Calculated properties

At the DFT (PBEsol) level, a neutral S antisite on the Cu site (10-fold site) in Cu3KS2 (#12) (36-atom cell, chemical potentials of the pure elements) shows a defect formation enthalpy ΔH_f of 1.17 eV.